Calculations on interstitial H at the coincidence interface of tetragonal MoSi2(110) with bcc Ta(110) (most favourable solute site, one atom per 1.06 nm² of interface, 3:7 surface-cell matching, twisted by 24.7°, Ta lattice strained 1.4% and -3.1%) with r²SCAN (remark: an idealized interface, with no sites tried inside the Ta) yield a minimum H-Ta distance from the solute of 1.92 angstrom, a q_Bader of the H solute of -0.72 e and an atomic volume of the H solute (Voronoi) of 10.2 Å^3.
Calculations on H in an interstice of the coincidence-type interphase boundary between (110)-oriented tetragonal MoSi2 and (0001)-oriented, Ta-terminated WC-type TaN (most favorable segregation site, 1 solute per 0.71 nm², supercell with 4:9 surface cells, rotation angle 0.1°, in-plane strains in TaN of 2.8% and 2.5%) with r²SCAN (remark: an idealized interface, with no sites tried inside the TaN) yield a minimum H-Ta distance from the solute of 1.84 angstrom, a minimum H-Si distance from the solute of 2.30 angstrom, a minimum H-N distance from the solute of 2.49 angstrom, a q_Bader of the H solute of -0.60 e and an atomic volume of the H solute (Voronoi) of 9.5 Å^3.
Calculations on interstitial H at the coincidence interface of Si-terminated CoSi2(111) with bcc Ta(110) (most favourable solute site, one atom per 1.22 nm² of interface, 5:8 surface-cell matching, twisted by 24.7°, Ta lattice strained 0.5% and -1.5%) with r²SCAN (remark: an idealized interface, with no sites tried inside the Ta) yield a minimum H-Ta distance from the solute of 1.91 angstrom, a q_Bader of the H solute of -0.72 e and an atomic volume of the H solute (Voronoi) of 10.3 Å^3.